| crystal | space group | case | theory | remark | result |
|---|---|---|---|---|---|
| Tl$_5$SbSe$_4$Cl$_2$ | Amm2 | 121Sb Mössbauer effect | r2SCAN+rVV10 | - | isomer shift against InSb (Sb) 1.49 mm/s; quadrupole coupling (Sb) 0.64 mm/s; field gradient Vzz (Sb) -1.47 ×10²¹ V/m²; field gradient's asymmetry (Sb) 0.08 |
| RbLa$_2$Cl$_6$ | C2/c | - | r2SCAN+rVV10 | - | energy of formation -2.60 eV per atom |
| nickel antimony sulfide | Pmn2$_1$ | - | r2SCAN + SOC | - | magnetic anisotropy constant 0.59 MJ/m³; magnetic anisotropy energy 0.20 meV per magnetic atom; spin magnetisation 0.11 T |
| Tl$_3$CeSc$_2$S$_6$ | C2/m | - | r2SCAN+rVV10 | - | electrons per atom (filled shells, Tl 6s) 1.9; band centre from the valence band top (filled shells, Tl 6s) -5.59 eV; electrons per atom (filled shells, Tl 6p) 0.9; electrons per atom (filled shells, Ce 5d) 1.8; electrons per atom (filled shells, Ce 4f) 1.2; band centre from the valence band top (filled shells, Ce 4f) -0.33 eV |
| CrMnFeAs | F-43m | - | DFT-r2SCAN | - | interband ε2 (0.5 eV) 25; interband ε2 (0.75 eV) 22; interband ε2 (1 eV) 18; interband ε2 (1.25 eV) 21; interband ε2 (1.5 eV) 19; interband ε2 (2 eV) 31 |
| Mg$_3$Pd$_2$Pt$_2$ | C2/m | - | DFT-r2SCAN | - | nearest neighbours (Mg–Pt) 2.65 Å; nearest neighbours (Mg–Pd) 2.69 Å |
| BaCaMg | P4/nmm | - | DFT-r2SCAN | - | reflectance (450 nm) 48 %; reflectance (550 nm) 72 %; reflectance (633 nm) 70 %; reflectance (650 nm) 69 % |
| Sc$_4$Cu$_2$AgAl | R$\bar{3}$m | - | DFT-r2SCAN | - | mean Bader basin volume (Sc) 12.0 Å³; mean Bader basin volume (Cu) 23.1 Å³; mean Bader basin volume (Ag) 28.0 Å³; mean Bader basin volume (Al) 25.1 Å³ |
| NbVMo | Imma | - | DFT-r2SCAN | - | volume 16.1 Å³ per atom |
| Dy$_5$Co$_2$B$_6$ | R$\bar{3}$m | - | DFT-r2SCAN | - | mean Bader basin volume (Dy) 21.1 Å³; mean Bader basin volume (Co) 16.3 Å³; mean Bader basin volume (B) 8.4 Å³ |
| NaBa$_2$Ni$_3$O$_6$ | C2/m | - | r2SCAN+U | - | calculated band gap 0.75 eV |
| Li3Tb3ZrS8 | R-3m | - | r2SCAN shifted to the HSE06 gap | 4f levels left out | calculated onset above band gap 0.41 eV; onset of direct absorption at 10 per μm 3.45 eV; direct absorption at 589 nm 0.00 per μm; efficiency of an ideal solar cell 0.5 μm thick by direct absorption 6.5 % |